Calculated properties

formula	symmetry	method	result
ZnAuCu₂Mg₂Sc₂	P4̄m2	r²SCAN	heat of formation -0.38 eV atom⁻¹
AuSi	C2/m	HSE	computed band gap including spin-orbit coupling 0.00 eV
Ga₃AgLa₂	P3m1	r²SCAN	imaginary dielectric function ε2 (interband only) at 0.5 eV 29; imaginary dielectric function ε2 (interband only) at 0.75 eV 40; imaginary dielectric function ε2 (interband only) at 1 eV 37; imaginary dielectric function ε2 (interband only) at 1.25 eV 37; imaginary dielectric function ε2 (interband only) at 1.5 eV 28; imaginary dielectric function ε2 (interband only) at 2 eV 24
Cr₂Ag₅F₁₂	C2/m	HSE	computed direct gap Eg^dir 1.98 eV
Tl2CaMgBr6	R-3	r²SCAN+rVV10	electron occupation of the 6s subshell per thallium atom 2.0; band center ε_6s − E_VBM of occupied Tl states -3.25 eV; electron occupation of the 6p subshell per thallium atom 0.8; electron occupation of the 4p subshell per bromine atom 5.6; band center ε_4p − E_VBM of occupied Br states -1.48 eV
PtRhYCa	F4̄3m	r²SCAN	imaginary dielectric function ε2 (interband only) at 3 eV 5.4; imaginary dielectric function ε2 (interband only) at 5 eV 9.8
RuMgRbBr₆	P312	HSE	maximum absolute site-projected moment within Ru spheres 0.81 Bohr magnetons
CoAcH₆	R3̄m	r²SCAN	r²SCAN bandgap excluding SOC 2.19 eV
Ag₂BaSiTe₂S₂	C2	r²SCAN+rVV10	ΔE_hull 72 meV per atom; cohesive energy per atom 3.89 eV atom⁻¹; crystallographic density Dx 5.45 g cm⁻³; formation enthalpy with spin-orbit coupling -0.817 eV atom⁻¹
NiY₆Ge₂	P6̄2m	r²SCAN	electric field gradient (EFG) Vzz at nickel nuclei 4.43 ×10²¹ V/m²; Ni quadrupolar asymmetry parameter ηQ 0.00; abs(CQ) for Ni 17.3 MHz; highest NQR transition frequency for Ni 8.67 MHz; electric field gradient (EFG) Vzz at germanium nuclei 2.10 ×10²¹ V/m²; Ge quadrupolar asymmetry parameter ηQ 0.00
Sr6Sn5N2	Pmmn	r²SCAN	computed band gap including spin-orbit coupling 0.00 eV
NiFeNb	Imma	r²SCAN	largest magnetic moment from the spin density integrated over an atomic sphere 2.53 Bohr magnetons; stabilization energy of the best altermagnetic state over the best competing magnetic state -218 meV per magnetic atom